Computed values

We ran r2SCAN+rVV10 on triclinic CuPt2F12 [P-1] and found that its mean phonon frequency is 308 cm-1, its Debye temperature of the mean phonon frequency is 590 K, its widest phonon gap is 100 cm-1, its zero point energy is 57.2 meV/atom and its isochoric specific heat at 298 K is 0.444 J/(g K).
When SrSb2F12 [P-1] is calculated with r2SCAN+rVV10, the mean phonon frequency (Sr) is 108 cm-1, the mean phonon frequency (Sb) is 246 cm-1 and the mean phonon frequency (F) is 328 cm-1.
When orthorhombic BaLaCuSe3 [Pnma] is calculated with r2SCAN+rVV10, the mean phonon frequency (Ba) is 85 cm-1, the mean phonon frequency (La) is 114 cm-1, the mean phonon frequency (Cu) is 105 cm-1 and the mean phonon frequency (Se) is 135 cm-1.
When YRhB4 [Pbam] is calculated with r²SCAN, the mean phonon frequency (Y) is 184 cm-1, the mean phonon frequency (Rh) is 190 cm-1 and the mean phonon frequency (B) is 581 cm-1.
We ran r²SCAN on BaAg2 [P6/mmm] and found that its mean phonon frequency (Ba) is 72 cm-1 and its mean phonon frequency (Ag) is 82 cm-1.
When Hg2ZnTe3 [Cc] is calculated with r2SCAN+rVV10, the mean phonon frequency (Hg) is 59 cm-1, the mean phonon frequency (Zn) is 135 cm-1 and the mean phonon frequency (Te) is 112 cm-1.
We ran r²SCAN on cubic Ca6PdO8 [Fm-3m] and found that its mean phonon frequency (Ca) is 239 cm-1, its mean phonon frequency (Pd) is 239 cm-1 and its mean phonon frequency (O) is 387 cm-1.
When monoclinic Ca2Cr2O7 [C2/m] is calculated with r2SCAN+U, the mean phonon frequency (Ca) is 205 cm-1, the mean phonon frequency (Cr) is 375 cm-1 and the mean phonon frequency (O) is 397 cm-1.
When hexagonal KMn(CO3)F [P-6c2] is calculated with r2SCAN+U, the mean phonon frequency (K) is 131 cm-1, the mean phonon frequency (Mn) is 194 cm-1, the mean phonon frequency (C) is 1009 cm-1, the mean phonon frequency (O) is 499 cm-1 and the mean phonon frequency (F) is 210 cm-1.
When beta-RuP4 [P-1] is calculated with r²SCAN, the mean phonon frequency (Ru) is 214 cm-1 and the mean phonon frequency (P) is 355 cm-1.
We ran r²SCAN on Ca2Ge [Pnma] and found that its mean phonon frequency (Ca) is 156 cm-1 and its mean phonon frequency (Ge) is 123 cm-1.
When trigonal Cd3Te2S [P3m1] is calculated with r2SCAN+rVV10, the mean phonon frequency (Cd) is 96 cm-1, the mean phonon frequency (Te) is 112 cm-1 and the mean phonon frequency (S) is 218 cm-1.
When orthorhombic Li2Ga2GeS6 [Fdd2] is calculated with r²SCAN, the mean phonon frequency (Li) is 210 cm-1, the mean phonon frequency (Ga) is 186 cm-1, the mean phonon frequency (Ge) is 211 cm-1 and the mean phonon frequency (S) is 249 cm-1.
When monoclinic BaSeO3 [P21/m] is calculated with r²SCAN, the mean phonon frequency (Ba) is 95 cm-1, the mean phonon frequency (Se) is 254 cm-1 and the mean phonon frequency (O) is 394 cm-1.
When monoclinic C5H6LiN3O3 [P21/c] is calculated with r2SCAN+rVV10, the mean phonon frequency (Li) is 387 cm-1, the mean phonon frequency (C) is 907 cm-1, the mean phonon frequency (O) is 455 cm-1, the mean phonon frequency (N) is 695 cm-1 and the mean phonon frequency (H) is 1689 cm-1.
When trigonal Ba3MnHf2O9 [P-3m1] is calculated with r2SCAN+U, the mean phonon frequency (Ba) is 116 cm-1, the mean phonon frequency (Mn) is 319 cm-1, the mean phonon frequency (Hf) is 166 cm-1 and the mean phonon frequency (O) is 395 cm-1.
When hexagonal EuGe3 [P63/mmc] is calculated with r²SCAN, the mean phonon frequency (Eu) is 78 cm-1 and the mean phonon frequency (Ge) is 126 cm-1.
We ran r²SCAN on K2Mg(CO3)2 [R-3m] and found that its mean phonon frequency (K) is 153 cm-1, its mean phonon frequency (Mg) is 297 cm-1, its mean phonon frequency (C) is 1007 cm-1 and its mean phonon frequency (O) is 495 cm-1.
We ran r2SCAN+U on tetragonal Ca3Mn2Ge3O12 garnet and found that its mean phonon frequency (Ca) is 224 cm-1, its mean phonon frequency (Mn) is 280 cm-1, its mean phonon frequency (Ge) is 294 cm-1 and its mean phonon frequency (O) is 452 cm-1.
When monoclinic MoO3 [Pc] is calculated with r²SCAN, the mean phonon frequency (Mo) is 281 cm-1 and the mean phonon frequency (O) is 452 cm-1.
We ran r²SCAN on tetragonal ordered In0.5Ga0.5N [I-42d] and found that its mean phonon frequency (In) is 164 cm-1, its mean phonon frequency (Ga) is 232 cm-1 and its mean phonon frequency (N) is 552 cm-1.
When Gd2S3-type Sc2O3 is calculated with r²SCAN, the mean phonon frequency (Sc) is 277 cm-1 and the mean phonon frequency (O) is 428 cm-1.
When orthorhombic ZnAlVO4 [Imma] is calculated with r2SCAN+U, the mean phonon frequency (Zn) is 191 cm-1, the mean phonon frequency (Al) is 406 cm-1, the mean phonon frequency (V) is 315 cm-1 and the mean phonon frequency (O) is 488 cm-1.
When monoclinic BaAl2SnS6 [C2/c] is calculated with r2SCAN+rVV10, the mean phonon frequency (Ba) is 94 cm-1, the mean phonon frequency (Al) is 328 cm-1, the mean phonon frequency (Sn) is 120 cm-1 and the mean phonon frequency (S) is 240 cm-1.